DFT results

crystal & space group & system & functional & result \\
\hline
Pd$_6$Au$_5$In(001) surface & Immm, #71 & film thickness 12.5 Å & DFT (r2SCAN) & surface energy σ 1.3 J/m² \\
NdFe2Si2 & I4/mmm & (101) surface, 7.3 Å film & DFT (PBEsol) & N(E) within ~0.2 eV of E$_F$ 1.701 states/eV per atom; DOS spin polarization near E$_F$ 35.17 %; max. atomic spin moment m$_s$ 3.036 Bohr magnetons \\
La$_2$Cr$_2$CSi$_2$ & I4/mmm, #139 & - & DFT (r2SCAN) & enthalpy of formation -0.4 eV/atom \\
Au$_4$Cu$_5$Zn(110) surface & C2/m, #12 & film thickness 11.2 Å & PET-OMat-S (machine-learned potential) & surface energy σ 1.2 J/m² \\